{"compound": "trigonal CaCu2S2", "space_group": "P-3m1, trigonal", "system": "temperature: 300", "method": "Boltzmann equation in PET-MAD, on a structure that the potential relaxed and DFT didn't", "MLIP-BTE average phonon linewidth normalized by frequency at room temperature [%]": 8.90}